DFT results

electron-impact ion-pair formation from gas-phase SiH(OH)3 giving Si(OH)3⁺ and H⁻ by CCSD(T)//ωB97X-D3(BJ) (remark: not checked against measurements) → thermochemical threshold at 0 K 10.13 eV